optB88-vdW//rev-vdW-DF2 predicts that the dissociation of adsorbed N2O into adsorbed NO and N on O-precovered Rh(111) (9.9 O atoms per nm²) (surface cell area 1.01 nm²) (remark: the same calculation in rev-vdW-DF2 missed its lab check on clean surfaces' barriers; the layer rearranges into a higher form than its reference, and a lower one may exist; the barrier may be far too high, as the path may not begin at the reactant's lowest pose; the search may have missed a lower arrangement of the layer; the saddle is mainly another motion than the bond's breaking) has a reverse activation barrier from the separately adsorbed products of 1.08 eV.